{"compound": "Ba3S5Si", "space_group": "Pnma, No. 62", "method": "r2SCAN", "computed energy gap [eV]": 3.26}
{"compound": "Mg9Pt2Sr", "space_group": "I41/amd, No. 141", "method": "r2SCAN", "computed energy gap [eV]": 0.00}